We ran vdW-DF3-opt2 on BaLaAg2Sb2 [P-3m1, no. 164] (remark: doubtful: it includes the strain energy of another functional's geometry) and found that its ΔEf is -0.78 eV atom⁻¹.

When Hg3ZnSeTe3 [R3m, no. 160] is calculated with GGA-PBEsol, the lowest Γ-point phonon frequency excluding acoustic modes (imaginary reported as negative) is 18.76 cm⁻¹.